Computed values

monoclinic Na2Li2TiO4 (C2/m) by DFT (LDA) (remark: doubtful) → reciprocal of the direction-averaged inverse hole effective mass 1.239 mₑ
monoclinic Ag2SnSTeSe (Cc) by hybrid DFT (HSE06) → theoretical electronic band gap 0.75 eV
rhombohedral PbSnTe2 (R3m), -2.4% uniaxial strain along [1-100] by CHGNet 0.3.0 (machine-learned potential) → volume 34.3 Å³/atom
trigonal Pt3Li2 (P-3m1), on the lattice of Pt3Ag2 by hybrid DFT (HSE06) → theoretical electronic band gap 0.00 eV
tetragonal LiBrF4 (I-4) by AFQMC → atomization energy per atom 2.643 eV per atom
orthorhombic Ta2O5 (Pmmn), -1.6% biaxial strain in the (100) plane by HSE06+BSE → refractive index at 589 nm including excitonic effects 2.314; vs lab value: unstrained Ta2O5 (phase not stated): refractive index = 2.27 (at 488 nm)
wurtzite ZnTe (P63mc), -1.5% uniaxial strain along [11-20] by DFT (r2SCAN) → lattice parameter a 4.314 angstrom, c-axis length 7.116 angstrom, mass density 5.646 g/cm3, average distance from each atom to its closest neighbor 2.636 angstrom, min. Zn–1NN distance 2.636 angstrom, maximum first-shell bond length around zinc 2.649 angstrom; vs lab value: unstrained ZnTe (F-43m): density = 5.72 g/cm³; unstrained ZnTe (wurtzite, P63mc): a = 4.31, c = 7.09 Å (298 K)
tetragonal TiCo4Ag3 (I4/mmm) by EAM (force field) → wavenumber of the lowest-lying optical phonon at the Brillouin zone centre (negative if imaginary) 107.3 1/cm
orthorhombic Y4AgAu3Te2 (Imm2) by MACE-MPA-0 (machine-learned potential) → volume 27.0 Å³/atom
hexagonal Ti3Mo3Ge2Si (P-62m) by DFT (LDA) → formation energy -0.56 eV per atom
cubic Y6InBiO2 (Fm-3m) by DFT (r2SCAN) → mean density of states in a window of roughly ±0.2 eV centred on EF 0.890 states/eV per atom
rhombohedral Ca2AuO2Br (R-3m) by DFT (r2SCAN) → wavenumber of the lowest-lying optical phonon at the Brillouin zone centre (negative if imaginary) 71.82 1/cm, direction-averaged optical dielectric constant 4.033, directionally averaged long-wavelength refractive index 2.008, signed birefringence (nε − nω) -0.040
tetragonal K2HgSe2 (I4/mmm) by PET-OMat-S (machine-learned potential) → elastic stiffness coefficient c44 1.51 GPa, Poisson's ratio νH in the Hill approximation 0.342, polycrystalline P-wave velocity 2.317 km s⁻¹, transverse acoustic velocity vT in polycrystalline form 1.135 km s⁻¹, Debye temperature from elastic wave velocities 111.3 K
rhombohedral alite (Ca3SiO5), -2.4% biaxial strain in the (10-10) plane by DFT (PBEsol) → wavenumber of the lowest-lying optical phonon at the Brillouin zone centre (negative if imaginary) 49.54 1/cm
rhombohedral RbBrF6 (R-3m), +3% biaxial strain in the (10-10) plane by DFT (PBEsol) → volume 17.7 Å³/atom
cubic CaCdAg4 (F-43m) by DFT (LDA) → mean density of states in a window of roughly ±0.2 eV centred on EF 0.524 states/eV per atom